Computed values

* BiAsSb6Se12 [Pm]: r²SCAN+D3(BJ) (remark: doubtful: it includes the strain energy of another functional's geometry) energy of mixing ΔE_mix (reference states: BiSb3Se6 and AsSb3Se6, both in space group R3m) -1.961 meV atom⁻¹
* LaCoAl4 [Pmma], (001) slab, 20.8 Å film: DFT-LDA calculated band-gap energy 0.00 eV
* NiFe [C2/m], (100) surface, 8.2 Å film: DFT-LDA work function Φ 4.93 eV
* Fe, (0001) film, about 10 Å thick, with Co for the outermost Fe: DFT-LDA (remark: doubtful) work function Φ 5.02 eV